1. orthorhombic FeO4Sb (Cmmm): r²SCAN+U bulk over shear modulus 1.97, longitudinal sound speed 7.53 km/s, transverse sound speed 4.14 km/s, mean sound speed 4.62 km/s, Debye temperature 616 K, minimum lattice thermal conductivity 1.8 W/(m K)
2. rhombohedral Ag3As2Fr3 (R-3m): r²SCAN+rVV10 shifted to the HSE06 gap calculated onset above band gap 0.07 eV, onset of direct absorption at 10 per μm 2.47 eV, direct absorption at 589 nm 1.7 per μm, efficiency of an ideal solar cell 0.5 μm thick by direct absorption 20.6 %
3. orthorhombic AsSZr (Immm): DFT-r2SCAN states at the Fermi level 0.20 per eV per atom
4. rhombohedral Hf3Na4PuS8 (R-3m): DFT-HSE06 calculated band gap 0.00 eV
5. tetragonal MoRhZr6 (I4/mmm): DFT-r2SCAN electrons per atom (filled shells, Zr 4d) 3.1, band centre from the Fermi level (filled shells, Zr 4d) -1.52 eV, electrons per atom (filled shells, Mo 4d) 5.5, band centre from the Fermi level (filled shells, Mo 4d) -1.54 eV, electrons per atom (filled shells, Rh 4d) 8.2, band centre from the Fermi level (filled shells, Rh 4d) -3.10 eV
6. triclinic AgCrF6 (P-1): r²SCAN+U elastic constant (C44) 20.3 GPa, elastic constant (C55) 36.0 GPa, elastic constant (C66) 18.5 GPa, elastic constant (C14) 12.2 GPa, elastic constant (C15) -12.8 GPa, elastic constant (C16) -0.4 GPa
7. tetragonal Ag3AuSn4Sr2 (P-4m2): DFT-r2SCAN absorption of a small sphere in water (400 to 700 nm) 23 μm²/μm³, absorption of a small sphere in water (700 to 1350 nm) 6.4 μm²/μm³
8. orthorhombic Al2NiTm (Cmcm): DFT-r2SCAN states at the Fermi level 0.39 per eV per atom
9. orthorhombic HgMg3Se4 (Pmn2_1): DFT-HSE06 calculated least direct gap 2.57 eV, calculated band gap with spin-orbit coupling 2.45 eV, calculated least direct gap with spin-orbit coupling 2.45 eV
10. CuCdCl4 (C2/c): r²SCAN+rVV10 formation energy -1.09 eV per atom
11. tetragonal Br5Hg6Se4Tl (I4/m): r²SCAN+rVV10 shear modulus 7.9 GPa, Young's modulus 21.6 GPa, Poisson ratio 0.36, density 7.65 g/cm³, hydrostatic bulk modulus 25.5 GPa, universal anisotropy index 0.44
12. monoclinic BiCdISe2 (C2/m): r²SCAN+rVV10 nearest neighbours (Bi–Se) 2.72 Å, nearest neighbours (Cd–Se) 2.72 Å, nearest neighbours (Cd–I) 2.95 Å
13. triclinic Ba2S6Se (P-1): r²SCAN+rVV10 elastic constant (C11) 55.1 GPa, elastic constant (C12) 12.9 GPa, elastic constant (C13) 21.5 GPa, elastic constant (C22) 44.6 GPa, elastic constant (C23) 27.2 GPa, elastic constant (C33) 43.0 GPa
14. tetragonal Ca2Cu3Ge4Ni (P-4m2): DFT-r2SCAN mean Bader charge (Ca) 1.41 e, mean Bader charge (Ni) -0.30 e, mean Bader charge (Cu) -0.30 e, mean Bader charge (Ge) -0.41 e
15. Np2O2Te (I4/mmm): r²SCAN shifted to the HSE06 gap refractive index at long wavelengths 2.72, electronic permittivity 7.41, refractive index at 589 nm 3.17, birefringence at long wavelengths 0.114, birefringence at 589 nm 0.291, onset of direct absorption at 1 per μm 2.26 eV
16. rhombohedral Ir3Te8 (R-3): r²SCAN+rVV10 formation energy -0.30 eV per atom